DFT results

Crystal; Space group; Theory; Result
La₂Rh₂Au; P4/mbm; r2SCAN; "dNN(La–Rh) 2.82 Å; dNN(Rh–Au) 2.95 Å"
KMnIrAs₂; I4̄m2; r2SCAN; "dNN(Ir–As) 2.46 Å; dNN(Mn–As) 2.46 Å; dNN(K–As) 3.42 Å"
Cu7As; Fm-3m; r2SCAN; "dNN(Cu–As) 2.58 Å; Cu–Cu nearest-neighbor distance 2.58 Å"
Y4NiGa12; Im-3m; r2SCAN; "dNN(Ni–Ga) 2.46 Å; Ga–Ga nearest-neighbor distance 2.79 Å; dNN(Y–Ga) 3.01 Å"
ScMgPt; Cmcm; r2SCAN; "dNN(Mg–Pt) 2.77 Å; dNN(Sc–Pt) 2.78 Å"
Y₃Sc₃Ni; C2/m; r2SCAN; "dNN(Sc–Ni) 2.47 Å; dNN(Y–Ni) 2.69 Å; Sc–Sc nearest-neighbor distance 3.26 Å"
NiTiO3; R3c; r²SCAN+U; "dNN(Ti–O) 1.86 Å; dNN(Ni–O) 2.04 Å"
Sc2GaAl; P4/mmm; r2SCAN; "dNN(Sc–Ga) 2.89 Å; dNN(Sc–Al) 2.93 Å"
SrOs4Sb12; Im-3; r2SCAN; "dNN(Os–Sb) 2.65 Å; dNN(Sr–Sb) 3.53 Å"
HfCoNiGa; F4̄3m; r2SCAN; "dNN(Co–Ga) 2.62 Å; dNN(Hf–Co) 2.62 Å; dNN(Hf–Ni) 2.62 Å"
BaSrCa2Rh; P4/mmm; r2SCAN; "dNN(Ca–Rh) 2.88 Å; dNN(Ba–Rh) 3.00 Å; dNN(Ba–Sr) 4.07 Å"
AuRhF₆; R3̄; r2SCAN; "dNN(Rh–F) 1.95 Å; dNN(Au–F) 2.17 Å"
La₃CuCo₂O₉; P3̄c1; r²SCAN+U; "dNN(Co–O) 1.94 Å; dNN(Cu–O) 1.98 Å; dNN(La–O) 2.43 Å"
Ba2CuAsP; Pmmn; r²SCAN+rVV10; "dNN(Cu–P) 2.31 Å; dNN(Cu–As) 2.36 Å; dNN(Ba–P) 3.33 Å"
FrMo₂O₆; Fd3̄m; r²SCAN+U; "dNN(Mo–O) 1.93 Å; dNN(Fr–O) 3.27 Å"
Mg₂ZrRh₄Ge; P4/mmm; r2SCAN; "dNN(Mg–Rh) 2.64 Å; dNN(Rh–Ge) 2.64 Å; dNN(Zr–Rh) 2.75 Å"
Sr₆Ca₂CuCo₇O₂₄; P1; r²SCAN+U; "dNN(Co–O) 1.78 Å; dNN(Cu–O) 1.96 Å; dNN(Ca–O) 2.41 Å; dNN(Sr–O) 2.50 Å"
TaCrPd₆; P4/mmm; r2SCAN; "Pd–Pd nearest-neighbor distance 2.74 Å; dNN(Ta–Pd) 2.74 Å; dNN(Cr–Pd) 2.77 Å"
La6Co13Pb; I4/mcm; r2SCAN; "Co–Co nearest-neighbor distance 2.36 Å; dNN(La–Co) 3.03 Å; dNN(La–Pb) 3.42 Å"
HfBi; Cmcm; r2SCAN; dNN(Hf–Bi) 2.89 Å
La9MgIn2; P4/mmm; r2SCAN; "La–La nearest-neighbor distance 3.52 Å; dNN(La–In) 3.58 Å; dNN(La–Mg) 3.62 Å"
CsAs4O6I; P6/mmm; r²SCAN+rVV10; "dNN(As–O) 1.81 Å; dNN(Cs–O) 3.26 Å; dNN(As–I) 3.62 Å"
CsK₃Na₂As₂; P3m1; r²SCAN+rVV10; "dNN(Na–As) 3.07 Å; dNN(K–As) 3.45 Å; dNN(K–Na) 3.46 Å; K–K nearest-neighbor distance 3.47 Å; dNN(Cs–K) 3.65 Å"
NbSeS; P6̄m2; r²SCAN+rVV10; "dNN(Nb–S) 2.50 Å; dNN(Nb–Se) 2.59 Å"